Computed values

Eu2BaI6 in #162 | r²SCAN+rVV10 shifted to the HSE06 gap | static refractive index n(0): 1.82 | ion-clamped dielectric constant: 3.30 | 589 nm refractive index: 1.86 | optical anisotropy Δn in the long-wavelength limit: 0.022 | Δn(589 nm): 0.027 | Abbe's number: 24
BaTiV2O8 in P-3m1 | r²SCAN shifted to the HSE06 gap | static refractive index n(0): 2.04 | ion-clamped dielectric constant: 4.17 | 589 nm refractive index: 2.12 | optical anisotropy Δn in the long-wavelength limit: 0.042 | Δn(589 nm): 0.036 | Abbe's number: 19
AlAu2NiO6 in #15 | r²SCAN+U shifted to the HSE06 gap | static refractive index n(0): 2.60 | ion-clamped dielectric constant: 6.75 | 589 nm refractive index: 2.89 | optical anisotropy Δn in the long-wavelength limit: 0.500 | Δn(589 nm): 0.558 | energy at which direct absorption first reaches 1 per micrometre: 2.35 eV
VBe2KF8 in #148 | r²SCAN+U shifted to the HSE06 gap | static refractive index n(0): 1.41 | ion-clamped dielectric constant: 1.99 | 589 nm refractive index: 1.42 | optical anisotropy Δn in the long-wavelength limit: 0.003 | Δn(589 nm): 0.004 | Abbe's number: 85
Mn2GeTe2F2 in #115 | r²SCAN shifted to the HSE06 gap | static refractive index n(0): 3.62 | ion-clamped dielectric constant: 13.1 | 589 nm refractive index: 3.66 | optical anisotropy Δn in the long-wavelength limit: 0.084 | Δn(589 nm): 0.935 | energy at which direct absorption first reaches 1 per micrometre: 0.81 eV
Ba5CrN5 in C2/m | r²SCAN+rVV10 shifted to the HSE06 gap | static refractive index n(0): 3.30 | ion-clamped dielectric constant: 10.9 | 589 nm refractive index: 2.75 | optical anisotropy Δn in the long-wavelength limit: 0.824 | Δn(589 nm): 0.482 | energy at which direct absorption first reaches 1 per micrometre: 0.61 eV
MoCaSr2O6 in #12 | r²SCAN shifted to the HSE06 gap | static refractive index n(0): 2.11 | ion-clamped dielectric constant: 4.44 | 589 nm refractive index: 2.19 | optical anisotropy Δn in the long-wavelength limit: 0.023 | Δn(589 nm): 0.027 | Abbe's number: 18
AuBiCl6 in #2 | r²SCAN+rVV10 shifted to the HSE06 gap | static refractive index n(0): 2.17 | ion-clamped dielectric constant: 4.69 | 589 nm refractive index: 2.29 | optical anisotropy Δn in the long-wavelength limit: 0.370 | Δn(589 nm): 0.475 | Abbe's number: 10
calcium metagermanate in #15 | r²SCAN shifted to the HSE06 gap | static refractive index n(0): 1.74 | ion-clamped dielectric constant: 3.03 | 589 nm refractive index: 1.76 | optical anisotropy Δn in the long-wavelength limit: 0.037 | Δn(589 nm): 0.037 | Abbe's number: 49
Sn3SbF9 in #57 | r²SCAN shifted to the HSE06 gap | static refractive index n(0): 1.78 | ion-clamped dielectric constant: 3.16 | 589 nm refractive index: 1.82 | optical anisotropy Δn in the long-wavelength limit: 0.079 | Δn(589 nm): 0.095 | Abbe's number: 23
Np3LiNa2Se6 in #12 | r²SCAN+rVV10 shifted to the HSE06 gap | static refractive index n(0): 2.62 | ion-clamped dielectric constant: 6.89 | 589 nm refractive index: 3.09 | optical anisotropy Δn in the long-wavelength limit: 0.453 | Δn(589 nm): 0.870 | energy at which direct absorption first reaches 1 per micrometre: 1.61 eV
C12H11ClN4O in P-1 | r²SCAN+rVV10 shifted to the HSE06 gap | static refractive index n(0): 1.84 | ion-clamped dielectric constant: 3.40 | 589 nm refractive index: 1.91 | optical anisotropy Δn in the long-wavelength limit: 0.400 | Δn(589 nm): 0.484 | Abbe's number: 15